Simulation summary

crystal	space group	theory	density of states within about 0.2 eV of the Fermi energy [states/eV per atom]
W2TiS6	P-6m2	HSE06+D3(BJ)	0.101
hexagonal La₂AuZnSi₂	P6̄m2	HSE12s	0.665